[r²SCAN] Ag₃F₄LiSr₄Te₄ [I4̄2m]: energy of mixing from SrLiTeF and SrAgTeF in the P4/nmm structure = -2.695 meV/atom